With r2SCAN, we obtain for a Hf₃C₂O(310) slab (C2/m, No. 12) a work function of 2.5 eV.
Calculations on ordered BeTe₀.₆Se₀.₄ (C2, No. 5) (temperature: 300, mass of: Be, mass: 63.5) with Boltzmann equation in r²SCAN, with Be's mass set to 63.5 yield a share of the lattice thermal conductivity that is tunnelling between modes at 300 K by the Boltzmann equation in r2SCAN, with one element's mass changed of 0.63 %, a share of the heat-carrying phonons' scattering that is by four-phonon collisions at 300 K by the Boltzmann equation in r2SCAN, with one element's mass changed of 6.8 %, a free path beyond which half of the heat is carried at 300 K by the Boltzmann equation in r2SCAN, with one element's mass changed of 121.2 nm, a lattice thermal conductivity along a at 300 K by the Boltzmann equation in r2SCAN, with one element's mass changed of 21.64 W/(m K), a lattice thermal conductivity along b at 300 K by the Boltzmann equation in r2SCAN, with one element's mass changed of 20.90 W/(m K) and a lattice thermal conductivity along c at 300 K by the Boltzmann equation in r2SCAN, with one element's mass changed of 21.61 W/(m K).
With r2SCAN, we obtain for Sc₄GaS₂ (Cmcm, No. 63) a phonon-limited resistivity at 300 K along the best direction in r2SCAN of 60.41 μΩ cm.
Calculations on YCu₄P₂ (C2/c, No. 15) (without spin polarization) with r2SCAN yield a density of 6.70 g/cm³, a cohesive energy of 4.35 eV/atom and a states at Fermi level of 0.145 per eV per atom.
Calculations on half-Heusler TaRhSn (temperature: 600, carriers: holes, doping: 19) with r2SCAN yield a longitudinal modulus, as AMSET was given it of 283 GPa.
Calculations on ordered CuIn₀.₅Ga₀.₅O₂ (P3̄m1, No. 164) with r2SCAN yield a lattice thermal conductivity in its best direction at 300 K by the Boltzmann equation in r2SCAN of 21.44 W/(m K) and a rise in the lattice thermal conductivity in r2SCAN at 300 K with one isotope of each element of 1.83 %.
With Boltzmann equation in the hybrid HSE06, we obtain for SrZrO3 (Pnma) (temperature: 600) a mean lattice thermal conductivity at 600 K by the Boltzmann equation in HSE06 of 2.21 W/(m K), a lattice thermal conductivity in its worst direction at 600 K by the Boltzmann equation in HSE06 of 2.17 W/(m K), a ratio of the best direction's lattice thermal conductivity to the worst's at 600 K by the Boltzmann equation in HSE06 of 1.03, a mean width of the phonons, as a share of their frequency, at 600 K by the Boltzmann equation in HSE06 of 7.34 % and a share of the lattice thermal conductivity that is tunnelling between modes at 600 K by the Boltzmann equation in HSE06 of 34.30 %.
With r²SCAN+rVV10, we obtain for Pd2Au3In3 (Pbam) a formation energy of -0.4 eV/atom.
With HSE06, we obtain for HfOSe (P2₁3, No. 198) a calculated band gap of 3.4 eV.
Calculations on NaSr₃NbO₆ (R3̄c, No. 167) with HSE06 yield a calculated least direct gap of 4.95 eV.
Calculations on a Sc₈CN₃(011̄5) slab (R3̄m, No. 166) with r2SCAN yield a surface energy of 1.5 J/m2.
With a model fitted to full electron-phonon transport (PBEsol, on bands fitted to HSE06's, with spin-orbit coupling), we obtain for CaTiF6 (Fm-3m) a best power factor with holes, as a mean over directions, by a model fitted to full matrix elements of 3.5 μW/(cm K²).